First-principles data

DFT-HSE06 predicts that the Cl$_{O}$–F$_{O}$ pair in monoclinic ZrO$_2$ in P2$_1$/c, #14 (charge -1, spin 1/2, on the O site with 3 Zr at a mean 2.09 Å and the O site with 3 Zr at a mean 2.09 Å, about C1 symmetry, nucleus: Zr with 7 O at 2.06 to 2.26 Å, 3.19 Å from the atom with the most spin) (remark: hardly checked against measurements for such a metal; this charge is never the stable one; much of the isotropic part may be the PAW potential's error; the isotropic part is numerically unsure by about 3 MHz; the orbital term is left out, and may be large; the isotropic part lacks core polarization) has an isotropic ⁹¹Zr hyperfine coupling a of 24.2 MHz. PBEsol on HSE06 geometries predicts that the N$_{O}$–Sc$_{Hf}$ pair in hafnium zirconium oxide HfZrO$_4$ in Pc, #7 (polar orthorhombic phase, Hf and Zr in alternate (001) planes, charge +3, spin 1/2, on the O site with 2 Hf and 1 Zr at a mean 2.11 Å, about C1 symmetry, nucleus: Zr with 7 O at 2.09 to 2.31 Å, 3.06 Å from the atom with the most spin) (remark: the isotropic part is numerically unsure by about 3 MHz; the isotropic part lacks core polarization) has an isotropic ⁹¹Zr hyperfine coupling a of -22.6 MHz.